Calculated properties

GeSnSi2O8 [P3] was studied in GGA-PBE, where its V/N equals 18.7 A^3/atom. SbFeO3 [R3m, rhombohedral] (ε_[0001] = -1.5%, uniaxial) was studied in SevenNet-l3i5 (machine-learned potential), where its E_strained − E_unstrained equals 0.976 meV/atom and its longitudinal stress in uniaxial tension (+) or compression (−) equals -1.543 GPa. Pt4Ni2Ge3 [Amm2, orthorhombic] (ε_[001] = -0.5%, uniaxial) was studied in GGA-PBEsol, where its D(E) averaged from about 0.2 eV below to about 0.2 eV above E_F equals 0.268 states/eV per atom, its E_strained − E_unstrained equals 0.073 meV/atom and its longitudinal stress in uniaxial tension (+) or compression (−) equals -0.412 GPa. Within PBE+D3(BJ), PbSi3C4 [Amm2] (Imm2 order) (remark: doubtful: it includes the strain energy of another functional's geometry) is found to have an E − E(Amm2 ordering) of -0.006 meV/atom. Within r²SCAN, ZrTa3Si2 [Pmc21, orthorhombic] (remark: doubtful: it includes the strain energy of another functional's geometry) is found to have a formation enthalpy of -0.63 eV atom⁻¹. Within SevenNet-0 (machine-learned potential), Pb3HfSn2O9 [P4/mmm] (at 10 GPa) is found to have a V/N of 13.4 A^3/atom. Within SevenNet-l3i5 (machine-learned potential), CaGa2 [P63/mmc, hexagonal] is found to have a V/N of 21.7 A^3/atom. Within GGA-PBE, MnCoNi2 [Pmmm, orthorhombic] (-0.8% (001) biaxial strain) (remark: not the ground state) is found to have a D(E) averaged from about 0.2 eV below to about 0.2 eV above E_F of 0.956 states/eV per atom, an average v_F of 2.593 10⁵ m/s, a spin polarisation near the Fermi level of -20.80 %, a largest local spin magnetic moment μ_spin of 3.139 Bohr magnetons, an E_strained − E_unstrained of 1.819 meV/atom and an average in-plane stress (σ_xx + σ_yy)/2 (tensile > 0) of -2.761 GPa. Within GGA-PBE, HgZnS2 [P2, monoclinic] (ε_[001] = -1.2%, uniaxial) is found to have a calculated direct band gap of 0.791 eV. MgSiN2 (magnesium silicon nitride) [P3m1, trigonal] was studied in PET-OMAD-S (machine-learned potential), where its softest optical mode frequency at q = 0 (negative if unstable) equals 196.6 cm-1. MgPb [Pmma, orthorhombic] (+1.5% (001) biaxial strain) was studied in EAM (force field) (remark: doubtful: it relaxed to a cell whose proportions differ from the given one's by over 8%), where its E_strained − E_unstrained equals 2.108 meV/atom and its average in-plane stress (σ_xx + σ_yy)/2 (tensile > 0) equals 0.854 GPa. Within GGA-PBEsol, w-indium nitride is found to have a softest optical mode frequency at q = 0 (negative if unstable) of 83.68 cm-1.